Calculated properties

Within DFT-r2SCAN, Co3Ni2Si10 (space group C2/m) (-3% uniaxial strain along [100]) is found to have a cell volume per atom of 12.4 Å^3/atom.